* scandium niobium carbide (Sc2NbC2) in P-3m1, compare: elements: RPBE electronic band gap from the Hammer–Hansen–Nørskov (RPBE) functional 0.00 eV